Simulation summary

1. WSi2 (tungsten silicide) (I4/mmm, No. 139), Hf solute, element-rich limits at μi = μi(pure element) or where a vacancy formation energy reaches zero, other compounds neglected: optB86b-vdW on r2SCAN geometries (remark: the same calculation in r2SCAN missed its lab check; may not be converged with the cell's size; this route is in doubt) equilibrium Ea for W-vacancy-assisted diffusion from the ground-state site, W-rich 9.34 eV, Si-rich equilibrium activation enthalpy of diffusion via V_W, with its most stable site as the zero of energy 8.42 eV